| compound | space group | case | functional | remark | result |
|---|---|---|---|---|---|
| RbTlPb2Cl6 | R3 | - | PET-MAD-S 1.6 (machine-learned potential) | - | frequency of the lowest Γ-point optical mode (negative values denote imaginary frequencies) 37.83 1/cm |
| NiAs-type AlAs | P63/mmc | -1% uniaxial strain along [0001] | PET-OMat-S (machine-learned potential) | - | frequency of the lowest Γ-point optical mode (negative values denote imaginary frequencies) 143.3 1/cm |
| SrRhF6 | R-3, rhombohedral | - | hybrid DFT (HSE06) | doubtful: it relaxed to a cell whose proportions differ from the given one's by over 8% | frequency of the lowest Γ-point optical mode (negative values denote imaginary frequencies) 61.94 1/cm |
| Ga2Al5P7 | R3m, rhombohedral | - | PET-OMat-S+D3(BJ) (machine-learned potential) | - | frequency of the lowest Γ-point optical mode (negative values denote imaginary frequencies) 50.10 1/cm; orientation-averaged phonon thermal conductivity at 300 K 45.79 W/m·K; κL (⊥ c, 300 K) 53.85 W/m·K; c-axis lattice thermal conductivity at 300 K 29.67 W/m·K; mean κ_lat of the monoisotopic crystal at T = 300 K 46.71 W/m·K |
| B2NP | P-4m2, tetragonal | +0.8% (001) biaxial strain | DFT-PBEsol | - | frequency of the lowest Γ-point optical mode (negative values denote imaginary frequencies) 399.8 1/cm; orientation-averaged phonon thermal conductivity at 300 K 96.98 W/m·K; κL (⊥ c, 300 K) 98.89 W/m·K; c-axis lattice thermal conductivity at 300 K 93.17 W/m·K; mean κ_lat of the monoisotopic crystal at T = 300 K 102.4 W/m·K |
| Pb3SnSTe3 | R3m, rhombohedral | +2% uniaxial deformation along [0001] | DFT (LDA) | - | frequency of the lowest Γ-point optical mode (negative values denote imaginary frequencies) 36.13 1/cm |
| BaFeRhP2 | I-4m2, tetragonal | - | AM05 | - | frequency of the lowest Γ-point optical mode (negative values denote imaginary frequencies) 93.91 1/cm |
| In4AlPSb4 | R3m, rhombohedral | - | DFT-PBEsol | - | frequency of the lowest Γ-point optical mode (negative values denote imaginary frequencies) 25.70 1/cm |
| Ta2CrRu | P4/mmm | - | SevenNet-0 (machine-learned potential) | - | frequency of the lowest Γ-point optical mode (negative values denote imaginary frequencies) 96.12 1/cm |
| Ag3VTe4 | P-43m | - | HISS | - | frequency of the lowest Γ-point optical mode (negative values denote imaginary frequencies) 34.30 1/cm |
| TlBiTe2 | R3m | - | vdW-DF3-opt1 | - | frequency of the lowest Γ-point optical mode (negative values denote imaginary frequencies) 45.15 1/cm |
| TiTeHI | R3m, rhombohedral | in the TiSeHI lattice | PET-OMat-S+D3(BJ) (machine-learned potential) | - | frequency of the lowest Γ-point optical mode (negative values denote imaginary frequencies) 102.7 1/cm |
| Sc2AlN | P63/mmc | - | DFT-PBEsol | - | frequency of the lowest Γ-point optical mode (negative values denote imaginary frequencies) 82.12 1/cm; phonon-limited basal-plane resistivity at 300 K 20.19 micro-ohm cm; e-ph resistivity at 300 K (I ∥ c) 86.76 micro-ohm cm; total EPC strength λ 0.439; electronic mean free path ℓ at 300 K 4.902 nm |
| ZnCd3S4 | I-42m, tetragonal | - | DFT (r2SCAN) | - | frequency of the lowest Γ-point optical mode (negative values denote imaginary frequencies) 59.04 1/cm; average ε∞ 5.509; zero-frequency electronic refractive index (directional average) 2.347 |
| RbY2TlTe4 | P-6m2 | - | DFT-PBEsol | - | frequency of the lowest Γ-point optical mode (negative values denote imaginary frequencies) 31.85 1/cm; average ε∞ 8.347; orientation-averaged phonon thermal conductivity at 300 K 1.093 W/m·K; κL (⊥ c, 300 K) 1.326 W/m·K; c-axis lattice thermal conductivity at 300 K 0.627 W/m·K; mean κ_lat of the monoisotopic crystal at T = 300 K 1.096 W/m·K |
| Na2Li2CaP2 | R-3m | - | hybrid DFT (HSE06) | - | frequency of the lowest Γ-point optical mode (negative values denote imaginary frequencies) 132.5 1/cm |